Calculated properties

formula, symmetry, case, method, remark, result
amorphous oxide of In and Ga in the atomic ratio 1:2, -, "Ga atom (neighbours O at 1.85, 1.85 and 1.89 Å; H at 1.55 Å; nearest metal Ga at 3.00 Å; 1.55 Å from the defect) at interstitial H (charge -1; as H on metal; nearest metals Ga at 1.5 Å, In at 2.7 Å, Ga at 2.8 Å, Ga at 3.5 Å and Ga at 3.6 Å)", HSE06 ΔSCF on r²SCAN geometries, "not checked against measurements; a learned potential made the glass; usually not the lowest form at this charge; includes a lasting rearrangement of the glass; without the cell's charged background, about 0.2 eV higher per unit of positive charge", core-level Ga 2p binding-energy shift (relative to its element's mean in the defect-free film) -0.48 eV
diamond-cubic Ge, -, "substitutional tin complexed with substitutional bismuth, at the measured lattice, charge +1, atom: Sn with 3 Ge at 2.57 Å and 1 Bi at 2.81 Å, part of the defect", HSE06 ΔSCF on r²SCAN geometries, "such values missed their lab check, which had only other elements; one k-point can split like atoms by about 0.3 eV", core-level Sn 3d binding-energy shift (relative to Sn on Ge's site at charge 0) 0.38 eV
CoSi, "P213, no. 198", B20 prototype, r²SCAN, -, Bader charge of Co (on the site beside 7 Si and 6 Co) -0.56 e; Bader charge of Si (on the site beside 7 Co and 6 Si) 0.56 e
Co, "P63/mmc, no. 194", "biaxial tension, ε_xx = ε_yy, σ_zz = 0, z ⊥ (0001)", GGA-PBEsol, -, "lowest phonon frequency (over a small supercell's wavevectors without the translations, negative if imaginary, at 10% biaxial strain) 1.43 THz"
interstitial H in amorphous In-Ga-Mg oxide (In:Ga:Mg = 1:1:1), -, 154-atom sample no. 4, HISS, "a learned potential made the glass; the activation energy is too high, to judge by measurements on In-Ga-Zn oxides", long-range migration barrier from the deepest site (charge +1) 1.40 eV
OH substituting for Te in freestanding single-layer GaTe, -, -, rev-vdW-DF2, not checked against measurements, "formation energy when neutral (from O2 gas, H2 gas and solid Te) -1.05 eV"
WC, "P-6m2, no. 187", "cadmium diffusion via vacancies, substituting for C, as a complex with a vacant C site", RPBE on r²SCAN geometries, not checked against measurements; the host rearranges differently round the pair and the lone vacancy, solute-vacancy binding energy (positive if they attract) 0.62 eV
rutile SnO2, P42/mnm, "Co on Sn's site, net spin 2 μB at charge +1 and 1 μB at charge 0", r²SCAN, the spin is unsure; one charge would lose its carrier to a band, mass-weighted displacement ΔQ between the charge states (+1/0) 1.27 amu^½ Å; largest displacement of an atom between the charge states (+1/0) 0.05 Å
originally bare rutile-type GeO2(110) slab with 0.9 O nm⁻² removed and 2 Br added in place of each, -, "reaction O(surface) + Br2(g) → 2 Br(surface) + 1/2 O2(g), lateral cell area of 1.07 nm²", r²SCAN+rVV10, not checked against measurements; sensitive to the slab's thickness, mean reaction energy (from zero up to this coverage) 0.12 eV
H-terminated Si(100)-(2×1) with one H per dimer atom, -, "reaction Si-H* + BCl3 → Si-Cl* + BHCl2 (ligand's swap with surface hydrogen), periodic cell with a 1.18 nm² cross section", HSE06-D3(BJ)//r²SCAN+rVV10 with a CCSD(T) cluster correction, not checked against measurements, "adsorption energy before reaction (negative if bound) -0.33 eV; reaction energy (from the separated reactants to the separated products) -0.26 eV; reaction energy (from the separated reactants to the adsorbed products, before desorption) -0.40 eV; desorption energy of the gaseous product 0.14 eV"
interstitial N in the subsurface region of the Al-terminated γ-TiAl (110) surface, -, "indices of the four-atom cell, 1.5 N atoms/nm², most stable site 2.15 to 5 Å deep", r²SCAN+rVV10 on rescaled rev-vdW-DF2 geometries, the same calculation in rev-vdW-DF2 missed its lab check on pure metals; the slab may have a lower magnetic state, "absorption energy (N taken from gaseous NH3 minus 3/2 H2, negative if exothermic) -1.25 eV; energy relative to N on the surface -0.04 eV"
wurtzite AlN, "P63mc, no. 186", "tantalum incorporated on the aluminum sublattice, charge +1, spin 1/2, about Cs symmetry, nucleus: Al with 4 N at 1.86 to 1.93 Å, 2.99 Å from the atom with the most spin, mean of 2 alike", DD-PBE0 on HSE06 geometries, -, quadrupole coupling eQVzz/h of ²⁷Al 7.30 MHz; net spin on the atom (in its Voronoi cell) 0.009 electrons
amorphous oxide of In and Ga in the atomic ratio 1:1, -, "O atom (bonded to 3 In and 1 Ga; 3.18 Å from the defect) at an O vacancy (charge +2; the missing O was bonded to 3 In and 1 Ga; nearest metals In at 2.4 Å, In at 2.5 Å, Ga at 2.7 Å, In at 2.7 Å and Ga at 3.2 Å)", LAK on r²SCAN geometries, such values missed their lab check; a learned potential made the glass; the structure isn't a minimum in HSE06, quadrupole coupling C_Q of ¹⁷O 2.90 MHz
gaseous MoBr2(CO)2, -, name: dibromodicarbonylmolybdenum, binary-encounter-Bethe (BEB) theory on G0W0 levels//ωB97X-D3(BJ), not checked against measurements, "electron-impact ionization rate coefficient (Maxwellian electrons, kT = 2 eV) 7.3e-16 m³/s; electron-impact ionization rate coefficient (Maxwellian electrons, kT = 3 eV) 5.4e-15 m³/s; electron-impact ionization rate coefficient (Maxwellian electrons, kT = 5 eV) 3.2e-14 m³/s; electron-impact ionization rate coefficient (Maxwellian electrons, kT = 10 eV) 1.5e-13 m³/s"
the aqueous cleavage of the Si-C bond of Si(OH)3-CH2Si(OH)3 (a cluster model of SiC or SiCO) by HF2⁻, -, "3 further explicit waters, etchant at 1 mol/L, associative path", r²SCAN-D4/SMD//B3LYP-D4, this method missed its lab check, "Gibbs energy barrier at 25 °C (largest rise from the reactants or any minimum reached first) 123.3 kJ/mol; log10 of the Eyring rate per bond in s⁻¹ (25 °C, 1 mol/L of etchant) -8.8"
amorphous In-Ga-Zn-O (In:Ga:Zn = 1:3:6), -, "O atom (bonded to 1 In and 2 Ga; 3.55 Å from the defect) at an O vacancy holding one H (charge +1; as H on metal; the missing O was bonded to 1 Ga and 3 Zn; nearest metals Zn at 1.8 Å, Zn at 1.8 Å, Zn at 2.7 Å, Zn at 2.9 Å and Ga at 2.9 Å)", r²SCAN, such values missed their lab check; a learned potential made the glass; includes a lasting rearrangement of the glass, quadrupole coupling C_Q of ¹⁷O 5.39 MHz; field-gradient asymmetry η 0.34